First-principles data

DFT-r2SCAN run on tetragonal ThOsSi₃ (thorium osmium silicide) (space group I4mm), (100) facet, d_slab = 12.6 Å finished: density of states within about 0.2 eV of the Fermi level = 0.406 states/eV per atom
DFT-HSE06 run on orthorhombic Ti₅Ta₅Si₆ (titanium tantalum silicide) (space group Amm2), neutral missing tantalum atom (VTa) (next to 5 Si, 6 Ta and 4 Ti), periodic cell with 32 atoms finished: density of states within about 0.4 eV of the Fermi level = 0.475 states/eV per atom